{"formula": "YBi2O4Cl", "sg": "P4/mmm", "xc": "r2SCAN+rVV10", "magnetic moment [Bohr magnetons per atom]": 0.00}